{"formula": "Rb4NaTl3Br8", "sg": "R-3m", "xc": "r2SCAN+rVV10", "ΔE(VB1–VB2) [eV]": 0.00}
{"formula": "Na3Nd2SmTe6", "sg": "C2/m", "xc": "r2SCAN+rVV10", "ΔE(VB1–VB2) [eV]": 0.00}
{"formula": "In5S4", "sg": "Pa-3", "xc": "r2SCAN+rVV10", "ΔE(VB1–VB2) [eV]": 0.00}
{"formula": "Ag2SnSe2S", "sg": "Cmc2_1", "xc": "r2SCAN+rVV10", "ΔE(VB1–VB2) [eV]": 0.02}
{"formula": "InGa2AlSe6", "sg": "C2/c", "xc": "r2SCAN+rVV10", "ΔE(VB1–VB2) [eV]": 0.06}
{"formula": "AgUVO6", "sg": "P2_1/c", "xc": "r2SCAN meta-GGA", "ΔE(VB1–VB2) [eV]": 0.00}
{"formula": "SrAgBiSe3", "sg": "P2_1/m", "xc": "r2SCAN+rVV10", "ΔE(VB1–VB2) [eV]": 0.25}
{"formula": "LiScNiSi", "sg": "F-43m", "xc": "r2SCAN meta-GGA", "ΔE(VB1–VB2) [eV]": 0.49}
{"formula": "MgIn2O4", "sg": "Cm", "xc": "r2SCAN meta-GGA", "ΔE(VB1–VB2) [eV]": 0.02}
{"formula": "Cu2C3N3H3I2", "sg": "Cmc21", "xc": "r2SCAN meta-GGA", "ΔE(VB1–VB2) [eV]": 0.01}
{"formula": "CsRb2Pb2Br7", "sg": "C2/m", "xc": "r2SCAN+rVV10", "ΔE(VB1–VB2) [eV]": 0.29}
{"formula": "C13H14N4OS", "sg": "P2_1", "xc": "r2SCAN+rVV10", "ΔE(VB1–VB2) [eV]": 0.00}
{"formula": "SrMgB12", "sg": "P4/mmm", "xc": "r2SCAN meta-GGA", "ΔE(VB1–VB2) [eV]": 0.11}
{"formula": "K3InAs2", "sg": "Ibam", "xc": "r2SCAN+rVV10", "ΔE(VB1–VB2) [eV]": 0.00}
{"formula": "Ba3Sc2O5F2", "sg": "I4/mmm", "xc": "r2SCAN meta-GGA", "ΔE(VB1–VB2) [eV]": 0.00}
{"formula": "Ca2Mg(CO3)3", "sg": "P31c", "xc": "r2SCAN meta-GGA", "ΔE(VB1–VB2) [eV]": 0.00}
{"formula": "Tl3Tb2BiSe6", "sg": "C2/m", "xc": "r2SCAN+rVV10", "ΔE(VB1–VB2) [eV]": 1.06}
{"formula": "SrB12H12", "sg": "P31c", "xc": "r2SCAN meta-GGA", "ΔE(VB1–VB2) [eV]": 0.00}
{"formula": "Cs6AlSb3", "sg": "P2_1/m", "xc": "r2SCAN+rVV10", "ΔE(VB1–VB2) [eV]": 0.09}
{"formula": "C14H14N8S4", "sg": "P2_1/c", "xc": "r2SCAN+rVV10", "ΔE(VB1–VB2) [eV]": 0.00}
{"formula": "Na2HgSnCl6", "sg": "R3", "xc": "r2SCAN+rVV10", "ΔE(VB1–VB2) [eV]": 1.42}
{"formula": "Pb8O5(AsO4)2", "sg": "C2/m", "xc": "r2SCAN meta-GGA", "ΔE(VB1–VB2) [eV]": 0.01}
{"formula": "Rb2Pb2Si2O7", "sg": "P-3m1", "xc": "r2SCAN meta-GGA", "ΔE(VB1–VB2) [eV]": 0.00}
{"formula": "Sr5Al2Sb6", "sg": "Pnma", "xc": "r2SCAN+rVV10", "ΔE(VB1–VB2) [eV]": 0.15}
{"formula": "MgO", "sg": "P3m1", "xc": "r2SCAN meta-GGA", "ΔE(VB1–VB2) [eV]": 0.04}
{"formula": "Fr2KInCl6", "sg": "Fm-3m", "xc": "r2SCAN+rVV10", "ΔE(VB1–VB2) [eV]": 0.00}
{"formula": "Au4PbP10", "sg": "R3m", "xc": "r2SCAN meta-GGA", "ΔE(VB1–VB2) [eV]": 0.15}
{"formula": "Sr6Bi2AsP", "sg": "P2_1/c", "xc": "r2SCAN+rVV10", "ΔE(VB1–VB2) [eV]": 0.00}
{"formula": "BaZr3O4F6", "sg": "Fm-3m", "xc": "r2SCAN meta-GGA", "ΔE(VB1–VB2) [eV]": 0.51}
{"formula": "Ca3GeBr8", "sg": "R-3m", "xc": "r2SCAN+rVV10", "ΔE(VB1–VB2) [eV]": 0.92}
{"formula": "CH6N6O5", "sg": "P-1", "xc": "r2SCAN+rVV10", "ΔE(VB1–VB2) [eV]": 0.01}
{"formula": "Na4Ga2S5", "sg": "P2_1/c", "xc": "r2SCAN meta-GGA", "ΔE(VB1–VB2) [eV]": 0.00}